Formula	Space group	System	Functional	Remark	Energy change ΔE on forming the pair from isolated defects [eV]
ScCu5Ga6Si	Cm	close pair	r2SCAN+D3(BJ)-ATM+SOC	doubtful: it includes the strain energy of another functional's geometry	0.073
Co7PdMn4Ga4	Immm	close pair	r²SCAN	doubtful: it includes the strain energy of another functional's geometry	-0.161
Bi6As2SbS11	P1	close pair	GGA-PBEsol	doubtful: the cells may differ in a second way, such as a distortion that only some of them made, so their differences needn't come from the stated change	-1.902
AlGe9Si2	P1	middle pair	PET-MAD-S 1.6 (machine-learned potential)	-	0.243
Nb8CuRh7	C2/m	far pair	HSE06	doubtful: it includes the strain energy of another functional's geometry	0.083
Sc4Al4SO11	P1	middle pair	vdW-DF2	doubtful: it includes the strain energy of another functional's geometry	-0.585
Ge6Si9Sb	C2/m	far pair	HSE06	doubtful: it includes the strain energy of another functional's geometry	0.075
Ba4Te2PS7	P1	close pair	MACE-MPA-0 (machine-learned potential)	doubtful: the cells may differ in a second way, such as a distortion that only some of them made, so their differences needn't come from the stated change	-3.398
Mg11ScB4N12	Cm	far pair	GGA-PBEsol	doubtful	0.028
Ta5CdS12	P-62m	close pair	HSE06+D3(BJ)	doubtful: it includes the strain energy of another functional's geometry	0.879
TlPb5Sn2S4Se4	P1	middle pair	GGA-PBEsol	-	0.032
Mg2Nb16C9	Cm	far pair	PET-MAD-S 1.6 (machine-learned potential)	-	0.021
Ba4Sr2O5N	C2	close pair	HSE06	doubtful: it includes the strain energy of another functional's geometry	0.340
Cs6Na3Ir3O2Cl16	P1	middle pair	LC-ωPBE	doubtful: it includes the strain energy of another functional's geometry	-0.017
Ir4SeO7	P1	far pair	PET-OMat-S (machine-learned potential)	-	-0.684
HfMo11Ge4	Immm	close pair	PET-OMAD-S (machine-learned potential)	-	0.269
Sc2Mo2Cr7Co	Cmm2	close pair	TM	doubtful: it includes the strain energy of another functional's geometry	-0.140
Ta8CuN9	R3m	middle pair	PET-OMAD-S (machine-learned potential)	-	0.315
ZnW8N9	R3m	far pair	r2SCAN+SOC	doubtful: it includes the strain energy of another functional's geometry	0.147
In5SnSe6	Cm	middle pair	r2SCAN+SOC	doubtful: it includes the strain energy of another functional's geometry	-0.187
Co6Al5CdSi3	P31m	far pair	MACE-MPA-0 (machine-learned potential)	-	0.059
Pt7SbS8	C2	close pair	PET-OMat-S (machine-learned potential)	-	-0.369
Ba6Ni2SiO7	P1	middle pair	r2SCAN+rVV10	doubtful: it includes the strain energy of another functional's geometry	-1.532
Sr3Hf3HO8	I4/mcm	middle pair	r²SCAN	doubtful: the cell's symmetry or starting geometry may have kept it from a lower structure	-0.506